Al2Cu (I4/mcm, No. 140), free-standing 1.35 nm diameter [110] nanowire, 84 atoms per unit cell, composition Al56Cu28, T = 300 K, transport along the wire axis by r2SCAN (remark: not checked against measurements; the k-mesh may miscount a channel) -> ballistic conductance G with a rigid -0.2 eV shift of the Fermi level 7.08 G₀, ballistic conductance G with a rigid -0.1 eV shift of the Fermi level 6.00 G₀, ballistic conductance G with a rigid +0.1 eV shift of the Fermi level 9.40 G₀, ballistic conductance G with a rigid +0.2 eV shift of the Fermi level 6.74 G₀
oxygen-vacancy–hydrogen complex near the amorphous SiO2/amorphous InGaZnO4 interface (model no. 2), 6.6 Å deep in a-InGaZnO4, measured from interface 1 by HSE06 (remark: one site in one model; the passivant doesn't stay bonded at the defect; its depth differs with its charge) -> net spin polarization N↑ − N↓ in charge state +3 0.00 μ_B, shortest interatomic distance from the H atom to a bonded neighbour, O, charge state +3 0.986 Å, net atomic charge on the H atom from IAO population analysis, charge state +3 0.38 e
gas-phase reaction Al(CH3)3 + Si(OCH3)(OSiH3)3 → Al(OSi(OSiH3)3)(CH3)2 + C2H6, second reactant: a molecular model of a methoxy group; surface modeled: silica by transition-state theory with Eckart tunneling on ωB97M-V//ωB97X-D3(BJ) (remark: not checked against measurements) -> decadic logarithm of the reaction rate constant in cm³ per molecule per second at 100 °C in the high-pressure limit -39.9, decadic logarithm of the reaction rate constant in cm³ per molecule per second at 200 °C in the high-pressure limit -34.8, decadic logarithm of the reaction rate constant in cm³ per molecule per second at 300 °C in the high-pressure limit -31.4, decadic logarithm of the reaction rate constant in cm³ per molecule per second at 400 °C in the high-pressure limit -29.0
ordered Hf0.5Zr0.5O2 (Pc, No. 7), Y incorporated on the Zr sublattice, polar orthorhombic phase, Hf and Zr in alternate (001) planes, charge -1, atom: Hf with 7 O at 2.04 to 2.28 Å, 3.7 Å from the defect by r²SCAN ΔSCF (remark: such values missed their lab check, which had only other elements; the frozen core may make Hf's shifts 10 to 20% too large) -> Hf 4f core-electron binding energy shift (ΔCEBE) relative to the pristine lattice -0.24 eV, Hf 4f BE shift due to initial-state effects, relative to the perfect lattice -0.24 eV, core-hole screening component of the hafnium 4f XPS chemical shift vs. the defect-free crystal 0.00 eV
gaseous MoCl3(PMe3)⁺, triplet, cation of: trichloro(trimethylphosphine)molybdenum by B2GP-PLYP-D3(BJ)//ωB97X-D3(BJ) (remark: the singlet is spin-contaminated, so the true gap is probably about twice this) -> ΔE(triplet → singlet) excluding zero-point energy 0.35 eV
pair of neutral Fe and Se atoms in vacuum, lowest electronic state found, unrestricted calculation by scalar-relativistic PBE0 (remark: unlike r2SCAN's) -> net unpaired electron count at an internuclear distance of 0.4 Å 0.00, net unpaired electron count at an internuclear distance of 1.1 Å 4, net unpaired electron count at an internuclear distance of 1.4 Å 2
Se-substituted InP (F-43m, 3.12% Se occupancy on the P site, 6.1×10²⁰ cm⁻³), without spin-orbit coupling, r2SCAN+rVV10 cell size and shape kept as before doping, periodically spaced neutral dopants by TASK on r²SCAN geometries (remark: not checked against measurements) -> free-electron-to-donor ratio n/N_D 1
amorphous Ga-Zn-O with Ga:Zn = 5:1, O atom (bonded to 2 Ga and 1 Zn; 3.90 Å from the defect) at an O vacancy holding one H (charge -1; as H on metal; the missing O was bonded to 3 Ga; nearest metals Ga at 1.6 Å, Ga at 1.8 Å, Ga at 2.1 Å, Ga at 3.4 Å and Ga at 3.4 Å) by HSE06 on r²SCAN geometries (remark: such values missed their lab check; a learned potential made the glass; metals trap two of the electrons, and in HSE06 such forms are almost never as stable as charge +1; the sign means little, as η is near 1) -> ¹⁷O QCC (C_Q) 5.68 MHz
MoF5 adsorbed on Mo/Si-terminated tetragonal MoSi2(110) by detailed balance with unit sticking on optB88-vdW//rev-vdW-DF2 (remark: the same calculation in rev-vdW-DF2 missed its lab check on binding energies) -> log10 k_des(200 °C) in s⁻¹ -18.5, log10 k_des(300 °C) in s⁻¹ -12.1, log10 k_des(400 °C) in s⁻¹ -7.5
vacancy-compensated Dy-doped Pca2₁ Hf0.5Zr0.5O2, Dy on 12.5% of cation sites and vacancies on 3.12% of O sites, zero pressure, single Hf14Zr14Dy4O62 SQS realization, uniform (no nucleation or domain walls) switching via Pbcm with through-plane O displacement past the cations by r2SCAN (remark: the same calculation in r2SCAN+rVV10 missed its lab check; real films switch at far lower fields) -> intrinsic coercive field from the maximum slope of the switching path, forward 22.3 MV/cm, homogeneous-switching coercive field from the path's steepest slope, backward 30.1 MV/cm
amorphous InGaZnO4 with 6.9×10¹⁴ OH/cm², reaction O-H* + O-W(NtBu)2(NMe2)* → (O)2W(NtBu)2* + HNMe2 (later ligand exchange; following O-H* + W(NtBu)2(NMe2)2 → O-W(NtBu)2(NMe2)* + HNMe2; the grafted W is bonded to one O and one OH of the surface), surface cell area 1.16 nm² by rev-vdW-DF2//r²SCAN+rVV10 (remark: not checked against measurements; includes a rearrangement after desorption; one patch of a glass that a learned potential made) -> desorption energy of the gas-phase product -0.33 eV
gaseous PtO(OH)2, name: dihydroxooxoplatinum by binary-encounter-Bethe (BEB) theory on Hartree-Fock orbitals with an ωB97M-V threshold (remark: not checked against measurements; Hartree-Fock's electronic state may differ from DFT's) -> total ionisation cross section σ_ion for 10 eV electrons 0.0277 Å², total ionisation cross section σ_ion for 12 eV electrons 0.194 Å², total ionisation cross section σ_ion for 15 eV electrons 0.734 Å², total ionisation cross section σ_ion for 20 eV electrons 2.32 Å², total ionisation cross section σ_ion for 30 eV electrons 5.33 Å², total ionisation cross section σ_ion for 50 eV electrons 8.23 Å²
AlN with 16.7% cation-site Sc doping in the layered-hexagonal (h-BN-type) phase, layers held planar, Al40Sc8N48 SQS supercell, one configuration, coherent with wurtzite (0001) at +2% biaxial strain by r²SCAN+rVV10 -> effective coordination number of Al 4.0, mean bond length around Al 1.891 Å, effective coordination number of Sc 4.6, mean bond length around Sc 2.055 Å, effective coordination number of N 4.0, mean bond length around N 1.912 Å
clean tungsten (110) surface, reaction Ru(chd)(CO)3 → Ru(chd)(CO)2* + CO* (Ru(chd)(CO)3 = tricarbonyl(1,3-cyclohexadiene)ruthenium), 1.13 nm² surface unit cell by r²SCAN+rVV10 (remark: not checked against measurements) -> ΔE_rxn (separated reactants → adsorbed products) -6.05 eV
CH3NC(CH3)NCH2 on Ni-terminated δ-Ni2Si(100), indexed with b < a < c by r²SCAN+rVV10//rev-vdW-DF2 (remark: the same calculation in rev-vdW-DF2 missed its lab check on binding energies) -> adsorption Gibbs free energy ΔG_ads(T, p) at T = 200 °C and p = 10 Pa, harmonic approximation -1.64 eV, adsorption Gibbs free energy ΔG_ads(T, p) at T = 300 °C and p = 10 Pa, harmonic approximation -1.34 eV, adsorption Gibbs free energy ΔG_ads(T, p) at T = 400 °C and p = 10 Pa, harmonic approximation -1.05 eV
one Sn atom on free-standing graphene with a V_1 defect (single C vacancy), relaxed adsorption geometry by r²SCAN+rVV10 (remark: this method missed its lab check) -> out-of-plane distance from the centre plane of the sheet 1.68 Å
β-Ga2O3 (C2/m, No. 12), F incorporated on the O sublattice, orientation-averaged, 1×10²⁰ cm⁻³ defects in the +1 charge state, three-coordinate oxygen site bonded to two octahedral gallium atoms, without scattering by free carriers by PBEsol (partly with r²SCAN force constants) + T-matrix and Boltzmann transport (remark: the same calculation in r2SCAN missed its lab check on dopants that give free carriers; the defect's scattering is probably a little low; probably a little high, from the phonon mesh) -> relative lowering of the 300 K lattice thermal conductivity 5.7 %, added lattice thermal resistivity Δ(1/κ_L) at 300 K 3.5 m K/kW
the reaction Ir(CH2CHCH2)2* + O* → Ir(CH2CHCH2)* + CH2CH(CH2)O* on Ir(211) by optB88-vdW//rev-vdW-DF2 (remark: the same calculation in rev-vdW-DF2 missed its lab check; only an estimate, as no saddle converged) -> activation energy E_a (reference: reactants adsorbed separately) 2.49 eV
dissociative attachment process e + C2H3Cl → H⁻ + CHClCH in the gas phase, parent molecule: chloroethylene by B2GP-PLYP-D3(BJ)//ωB97X-D3(BJ) (remark: not checked against measurements) -> 0 K thermochemical limit for the reaction 4.21 eV
amorphous In-Zn-O with In:Zn = 1:2, Zn atom (neighbours O at 1.93, 2.00 and 2.02 Å; H at 1.69 Å; nearest metal Zn at 3.06 Å; 1.69 Å from the defect) at an O vacancy holding one H (charge +1; as H on metal; the missing O was bonded to 3 In and 1 Zn; nearest metals Zn at 2.1 Å, In at 2.1 Å, In at 2.6 Å, In at 3.1 Å and In at 3.2 Å) by HSE06 ΔSCF on r²SCAN geometries (remark: not checked against measurements; a learned potential made the glass; without the cell's charged background, about 0.2 eV higher per unit of positive charge) -> core-electron binding energy shift ΔCEBE of Zn 2p from the Zn mean in the defect-free film -0.04 eV
amorphous Ga-Zn-O with Ga:Zn = 1:1, Zn atom (bonded to 4 O; 3.75 Å from the defect) at an O vacancy holding one H (charge +1; as H on metal; the missing O was bonded to 2 Ga and 2 Zn; nearest metals Ga at 1.8 Å, Zn at 2.0 Å, Ga at 2.5 Å, Zn at 2.7 Å and Zn at 2.9 Å) by r2SCAN (remark: such values missed their lab check; a learned potential made the glass) -> ⁶⁷Zn C_Q -21.0 MHz, asymmetry η_Q of the quadrupole coupling tensor 0.42
amorphous Al2O3 with 7.2 OH per 100 Å² of surface, reaction O-H* + AlMe2(OiPr) → O-AlMe2* + iPrOH (AlMe2(OiPr) = isopropoxodimethylaluminium) at a full inhibitor layer of bis(dimethylamino)dimethylsilane (bound by SiMe2(NMe2)2 + H* → SiC4H12N* + C2H7N; 1.8 per nm²), less one molecule per cell,, 1.11 nm² supercell, gas pressure 10 Pa by transition-state theory on optB88-vdW//r²SCAN+rVV10 (remark: not checked against measurements; one patch of a glass that a learned potential made; the slab has a lower form; with estimated vibrations) -> log10(r_net / s⁻¹) per site at 150 °C, competing reactions neglected 2.3, log10(r_net / s⁻¹) per site at 250 °C, competing reactions neglected 4.3, log10(r_net / s⁻¹) per site at 350 °C, competing reactions neglected 4.3
aqueous Ge–H oxidation of Ge, modeled by the cluster Ge(GeH3)2(OH)-H, with HO2⁻ as the oxidizing agent, microsolvated by 3 additional waters, 1 mol/L etchant, concerted oxidation by ωB97M-V/SMD//B3LYP-D4 (remark: this method missed its lab check; probably too high, as this functional overestimates saddles with a long O-O bond) -> electronic energy of the transition state relative to the separated reactants (Ge-O forms, H-O forms, Ge-H breaks, O-O breaks and 2 H transfers) 81.3 kJ/mol
B-doped wurtzite Al0.75Sc0.25N with B on 8.33% of cation sites, (0001) layer under equibiaxial strain of +3%, one Al32Sc12B4N48 special quasi-random cell, domain-wall-free polarity inversion through the h-BN-like layered structure by r2SCAN (remark: the same calculation in r2SCAN+rVV10 missed its lab check; real films switch at far lower fields) -> intrinsic coercive field from the maximum slope of the switching path, forward 16.4 MV/cm, homogeneous-switching coercive field from the path's steepest slope, backward 19.9 MV/cm